rev-vdW-DF2//r2SCAN+rVV10 gives the etch step (*O)2SiF(OH) + HF(g) + NH3(g) → (*O)SiF2(OH) + *OH + NH3(g) (HF breaking the Si-O back bond, with NH3 as the proton's relay) on OH-terminated α-quartz SiO₂(0001) (9.7 geminal silanols/nm²) (A = 1.44 nm² per surface cell) (remark: not checked against measurements; a proton is already shared or passed in the adsorbed state) a total adsorption energy of both molecules before reaction, negative if bound of -1.37 eV. rev-vdW-DF2//r2SCAN+rVV10 predicts that the etch step (*Ge)2(*GeH)Ge(SH) + HF(g) + H2O(g) → (*Ge)(*GeH)GeF(SH) + *GeH + H2O(g) (HF breaking the Ge-Ge back bond, with H2O as the proton's relay) on Ge(100)-(2×1):H,SH in which every dimer carries one SH and one H and every SH sits on the same side of the row (site Ge starting with bonds to S at 2.26 Å and to Ge at 2.45, 2.46, 2.50 Å, 1.28 nm² cell) (remark: not checked against measurements) has a total adsorption energy of both molecules before reaction, negative if bound of -0.99 eV, a ΔE_r from isolated reactants to desorbed products of 0.43 eV, an energy of the separated products relative to the separated reactants, at the most favourable site found of 0.23 eV and a reaction energy from the separated reactants to the adsorbed products, before desorption of 0.00 eV. RPBE//r2SCAN+rVV10 gives the etch step *Ga + *AsH + HF(g) + NH3(g) → *Ga-F + *AsH-H + NH3(g) (HF splitting its H-F bond over Ga and AsH, with NH3 as the proton's relay) on GaAs(110):OH,H (one OH per top Ga, one H per top As) (A = 1.35 nm² per surface cell) (remark: not checked against measurements; the surface is metastable, as it has a lower form) a total adsorption energy of both molecules before reaction, negative if bound of -0.81 eV. RPBE//r2SCAN+rVV10 predicts that the etch step (*N)SiF3 + HF(g) + H2O(g) → *NH + H2O(g) + SiF4(g) (HF breaking the last Si-N back bond, with H2O as the proton's relay; once the site has reacted with 2 HF) on β-Si₃N₄(0001) slab capped with 6.0 OH/nm² and 6.0 NH/nm² (1.50 nm² slab model) (remark: not checked against measurements; the adsorbed state has already changed a bond; the reference surface relaxed to a lower form; the surface is metastable, as it has a lower form) has a total adsorption energy of the two co-adsorbed reactants (negative for exothermic adsorption) of -0.57 eV.